First-principles data

We ran PBEsol on TiAuAl (P-6m2) and found that its formation energy is -0.50 eV/atom.